HSE06 on r²SCAN geometries predicts that an O atom (bonded to 4 In; to 3 In without the defect; 3.47 Å from the defect) at an O vacancy holding one H (charge -1; as H on metal; the missing O was bonded to 2 In and 2 Zn; nearest metals Zn at 1.8 Å, In at 2.0 Å, Zn at 2.3 Å, In at 2.7 Å and In at 3.7 Å) in a-InGaZnO (In:Ga:Zn = 5:1:6) (remark: such values missed their lab check; a learned potential made the glass; it may ionize in a larger cell; metals trap two of the electrons, and in HSE06 such forms are almost never as stable as charge +1) has a ¹⁷O QCC (C_Q) of 2.94 MHz.